Task: estimate the r²SCAN+rVV10 result for the reaction Si3H8(g) → SiH(SiH3)2* + H* (dissociative adsorption) at the two atoms of one dimer (bare Ge and bare Ge) on otherwise Cl-saturated Ge(001)(2×1) (periodic surface cell, 2.56 nm²).
Answer: Si-Ge bond length of the newly formed bond in the product 2.40 Å and H-Ge bond length of the newly formed bond in the product 1.53 Å